DFT results

| crystal | case | theory | remark | result |
|---|---|---|---|---|
| amorphous Si3N4 with 4.3 NH2 and 4.3 NH per nm², carrying the product of N-H* + MoOF4 → N-MoOF3* + HF | reaction MoOF3* + H2 → MoHF3(OH)*, 1.16 nm² cell, gas at 10 Pa | transition-state theory on optB88-vdW//r²SCAN+rVV10 | not checked against measurements; its edge-sharing tetrahedra may be unusually reactive; one patch of a glass that a learned potential made; the slab has a lower form; with estimated vibrations | log10 of the rate constant from the adsorbed state in s⁻¹ at 250 °C -10.1 |
| amorphous TiO$_2$ surface bearing 4.1 OH groups per nm² | reaction O-H* + Ru(tmm)(CO)3 → O-Ru(CO)3(tmm·H)* (Ru(tmm)(CO)3 = tricarbonyl(trimethylenemethane)ruthenium) at a full inhibitor layer of butanethiol (bound by BuSH + OH* → C4H9S* + H2O; 2.7 per nm²), 1.46 nm² supercell, gas pressure 10 Pa | transition-state theory on HSE06-D3(BJ)//r²SCAN+rVV10 | not checked against measurements; a higher saddle may lie on the way; a surface atom is drawn up, over an unknown barrier; an unconfirmed saddle; one patch of a glass that a learned potential made; with estimated vibrations | log10 of the rate constant from the adsorbed state in s⁻¹ at 250 °C -4.9 |
| amorphous Al$_2$O$_3$ surface bearing 7.2 OH groups per nm² | reaction O-H* + MoO2Cl2 → O-MoO2Cl* + HCl at a full inhibitor layer of benzenethiol (bound by PhSH + OH* → C6H5S* + H2O; 2.7 per nm²), less one molecule per cell,, 1.11 nm² supercell, gas pressure 10 Pa | transition-state theory on optB88-vdW//r²SCAN+rVV10 | not checked against measurements; one patch of a glass that a learned potential made; the slab has a lower form; with estimated vibrations | log10 of the rate constant from the adsorbed state in s⁻¹ at 400 °C 2.4 |
| bare TiN(100) | reaction Zr(NMe2)4 → C8H23N4Zr* + H* (by C-H scission, with the H going to the surface's N; Zr(NMe2)4 = tetrakis(dimethylamido)zirconium), 1.16 nm² cell, gas at 10 Pa | transition-state theory on optB88-vdW//r²SCAN+rVV10 | r2SCAN+rVV10 missed its lab check on sticking probabilities; with estimated vibrations | log10 of the rate constant from the adsorbed state in s⁻¹ at 250 °C 0.1 |
| Ru (0001), bare | reaction HfI4 → HfI3* + I* at a full inhibitor layer of butanethiol (bound by BuSH → C4H9S* + ½ H2; 5.7 per nm²), less one molecule per cell,, 1.57 nm² supercell, gas pressure 10 Pa | transition-state theory on optB88-vdW//r²SCAN+rVV10 | not checked against measurements; from a constrained structure, not a true saddle; the top may be a constrained point on the way into the layer; with estimated vibrations | log10 of the rate constant from the adsorbed state in s⁻¹ at 250 °C -20.5 |
| Mo (110), bare | reaction [C5H14NSi]* + InMe3 → Me* + [C5H14NSi]InMe2* (InMe3 = trimethylindium) at a full inhibitor layer of (dimethylamino)trimethylsilane (bound by SiMe3(NMe2) → SiC5H14N* + ½ H2; 2.0 per nm²), 1.54 nm² supercell, gas pressure 10 Pa | transition-state theory on optB88-vdW//r²SCAN+rVV10 | not checked against measurements; from a constrained structure, not a true saddle; with estimated vibrations | log10 of the rate constant from the adsorbed state in s⁻¹ at 250 °C 3.4 |
| amorphous SiO$_2$ surface bearing 4.1 OH groups per nm² | reaction O-H* + Hf(NMe2)4 → O-Hf(NMe2)3* + HNMe2 (Hf(NMe2)4 = tetrakis(dimethylamido)hafnium) at a full inhibitor layer of butyltrihydroxysilane (bound by Si(nBu)(OH)3 + H* → SiC4H11O2* + H2O; 2.8 per nm²), 1.45 nm² supercell, gas pressure 10 Pa | transition-state theory on HSE06-D3(BJ)//r²SCAN+rVV10 | not checked against measurements; an unconfirmed saddle; one patch of a glass that a learned potential made; the slab has a lower form; with estimated vibrations | log10 of the rate constant from the adsorbed state in s⁻¹ at 250 °C 3.6 |
| Cu (111), bare | reaction Hf(NMe2)4 → Hf(NMe2)3* + NMe2* (Hf(NMe2)4 = tetrakis(dimethylamido)hafnium) at a full inhibitor layer of butylamine (bound by BuNH2 → C4H10N* + ½ H2; 6.1 per nm²), less one molecule per cell,, 1.48 nm² supercell, gas pressure 10 Pa | transition-state theory on rev-vdW-DF2//r²SCAN+rVV10 | not checked against measurements; a surface atom is drawn up, over an unknown barrier; from a constrained structure, not a true saddle; the inhibitors move aside, over an unknown barrier; with estimated vibrations | log10 of the rate constant from the adsorbed state in s⁻¹ at 250 °C -27.4 |
| amorphous HfO$_2$ surface bearing 6.7 OH groups per nm² | reaction MoO2Cl2 → MoO2Cl* + Cl* at a full inhibitor layer of acetylacetone (enol) (bound by Hacac + OH* → C5H7O2* + H2O; 3.3 per nm²), less one molecule per cell,, 1.19 nm² supercell, gas pressure 10 Pa | transition-state theory on HSE06-D3(BJ)//r²SCAN+rVV10 | not checked against measurements; from a constrained structure, not a true saddle; one patch of a glass that a learned potential made; the top may be a constrained point on the way into the layer; with estimated vibrations | log10 of the rate constant from the adsorbed state in s⁻¹ at 400 °C 2.3 |
| bare Pt(111) | reaction Ru(tmm)(CO)3 → Ru(tmm)(CO)2* + CO* (Ru(tmm)(CO)3 = tricarbonyl(trimethylenemethane)ruthenium) at a full inhibitor layer of butanethiol (bound by BuSH → C4H9S* + ½ H2; 5.4 per nm²), less one molecule per cell,, 1.67 nm² cell, gas at 10 Pa | transition-state theory on optB88-vdW//r²SCAN+rVV10 | not checked against measurements; a higher saddle may lie on the way; from a constrained structure, not a true saddle; with estimated vibrations | log10 of the rate constant from the adsorbed state in s⁻¹ at 250 °C 5.5 |
| amorphous Ta$_2$O$_5$ surface bearing 4.7 OH groups per nm² | reaction [C4H9S]* + Ru(tmm)(CO)3 → [C4H9S]Ru(tmm)(CO)2* + CO (Ru(tmm)(CO)3 = tricarbonyl(trimethylenemethane)ruthenium) at a full inhibitor layer of butanethiol (bound by BuSH + OH* → C4H9S* + H2O; 3.1 per nm²), less one molecule per cell,, 1.27 nm² supercell, gas pressure 10 Pa | transition-state theory on optB88-vdW//r²SCAN+rVV10 | not checked against measurements; an unconfirmed saddle; one patch of a glass that a learned potential made; the slab has a lower form; with estimated vibrations | log10 of the rate constant from the adsorbed state in s⁻¹ at 250 °C -6.3 |
| W (110), bare | reaction [S]* + Zr(NMe2)4 → NMe2* + [S]Zr(NMe2)3* (Zr(NMe2)4 = tetrakis(dimethylamido)zirconium) at a full inhibitor layer of butanethiol (bound by BuSH → C4H9* + S* + ½ H2; 2.7 per nm²), 1.48 nm² supercell, gas pressure 10 Pa | transition-state theory on optB88-vdW//r²SCAN+rVV10 | not checked against measurements; from a constrained structure, not a true saddle; with estimated vibrations | log10 of the rate constant from the adsorbed state in s⁻¹ at 250 °C 0.7 |
| hydroxylated monoclinic ZrO2(-111), with 4.5 bridging OH per nm² | reaction Ru(tmm)(CO)3 → Ru(tmm)(CO)2* + CO (Ru(tmm)(CO)3 = tricarbonyl(trimethylenemethane)ruthenium) at a full inhibitor layer of butylphosphonic acid (bound by BuPO3H2 + OH* → PC4H10O3* + H2O; 4.5 per nm²), less one molecule per cell,, 1.33 nm² cell, gas at 10 Pa | transition-state theory on ωB97M-V//r²SCAN+rVV10 | not checked against measurements; a surface atom is drawn up, over an unknown barrier; from a constrained structure, not a true saddle; the reference layer relaxed to a lower form; with estimated vibrations | log10 of the rate constant from the adsorbed state in s⁻¹ at 250 °C -46.6 |
| Si(100) (2×1) reconstructed surface with every dimer atom capped by one Cl | reaction MoO2Cl2 → MoOCl* + O* + Cl* (in which further bonds part too, opening one of the surface's Si-Si bonds, with one of its O inserted into a bond of the surface), 1.18 nm² supercell, gas pressure 10 Pa | transition-state theory on optB88-vdW//r²SCAN+rVV10 | r2SCAN+rVV10 missed its lab check on sticking probabilities; a lower path may exist; a structure isn't fully relaxed; its electronic state is in doubt; other bonds change too; the saddle may be that of another motion; with estimated vibrations | log10 of the rate constant from the adsorbed state in s⁻¹ at 250 °C -4.6 |
| amorphous WO3 with 4.1 OH per nm² (a model of tungsten's native oxide) | reaction aniline → NHPh* + H* (by N-H scission), 1.46 nm² cell, gas at 10 Pa | transition-state theory on optB88-vdW//r²SCAN+rVV10 | r2SCAN+rVV10 missed its lab check on sticking probabilities; one patch of a glass that a learned potential made; with estimated vibrations | log10 of the rate constant from the adsorbed state in s⁻¹ at 250 °C -3.5 |
| a-MoO$_3$ surface (4.1 OH nm⁻²) representing the native oxide of molybdenum | reaction O-H* + Ru(tmm)(CO)3 → O-Ru(CO)3(tmm·H)* (Ru(tmm)(CO)3 = tricarbonyl(trimethylenemethane)ruthenium) at a full inhibitor layer of 3-hexyne (bound by hexyne + H* → C6H11*; 2.7 per nm²), 1.46 nm² supercell, gas pressure 10 Pa | transition-state theory on optB88-vdW//r²SCAN+rVV10 | not checked against measurements; a structure isn't fully relaxed; from a constrained structure, not a true saddle; one patch of a glass that a learned potential made; with estimated vibrations | log10 of the rate constant from the adsorbed state in s⁻¹ at 250 °C -6.0 |
| native cobalt oxide, modelled as wurtzite CoO(0001) with 5.7 bridging OH/nm² | reaction [C4H9S]* + Ru(EtCp)2 → EtCp* + [C4H9S]Ru(EtCp) (Ru(EtCp)2 = bis(ethylcyclopentadienyl)ruthenium) at a full inhibitor layer of butanethiol (bound by BuSH + OH* → C4H9S* + H2O; 5.7 per nm²), less one molecule per cell,, 1.40 nm² supercell, gas pressure 10 Pa | transition-state theory on HSE06-D3(BJ)//r²SCAN+rVV10 | not checked against measurements; from a constrained structure, not a true saddle; with estimated vibrations | log10 of the rate constant from the adsorbed state in s⁻¹ at 250 °C -53.7 |
| amorphous Si$_2$N$_2$O (1.7 NH$_2$/nm², 3.4 OH/nm², 3.4 NH/nm²) | reaction N-H* + MoF6 → N-MoF5* + HF, 1.18 nm² supercell, gas pressure 10 Pa | transition-state theory on HSE06-D3(BJ)//r²SCAN+rVV10 | r2SCAN+rVV10 missed its lab check on sticking probabilities; includes a surface proton's move; its edge-sharing tetrahedra may be unusually reactive; one patch of a glass that a learned potential made; the slab has a lower form; with estimated vibrations | log10 of the rate constant from the adsorbed state in s⁻¹ at 250 °C 3.0 |
| AlN(0001), with NH2 on three in four of the top Al atoms and NH3 on the rest, carrying the product of Mo(CO)6 → Mo(CO)5* + CO | reaction Mo(CO)5* + H2 → Mo(CO)4(H2)* + CO, 1.00 nm² supercell, gas pressure 10 Pa | transition-state theory on rev-vdW-DF2//r²SCAN+rVV10 | not checked against measurements; a lower path may exist; the ligand could probably leave far faster unaided; the polar slab has an unscreened field; the saddle may be that of another motion | log10 of the rate constant from the adsorbed state in s⁻¹ at 250 °C 0.5 |